Within DFT (PBEsol), a sheet of TiF3 is found to have a vacuum work function of 4.65 eV.
A nanosheet of CdCoBr4 (in-plane strain: -2%, biaxial) was studied in DFT (PBE), where its vacuum work function equals 6.04 eV.
Within DFT-LDA, a nanosheet of Ta3CrSe8 is found to have a vacuum work function of 5.01 eV.
Within rev-vdW-DF2, a nanosheet of GeBiSbS4 (uniaxially strained in-plane by +2%, normal to a shortest lattice vector) (remark: doubtful) is found to have a vacuum work function of 6.31 eV.